Compound; Case; Functional; Remark; Formation energy relative to 0.75 perovskite BaTiO3 + 0.25 perovskite CaTiO3 [meV per formula unit]
a (111) superlattice of perovskite BaTiO3 and CaTiO3; 3 and 1 cation planes in turn, stress-free; PBEsol; not checked against measurements; 109.5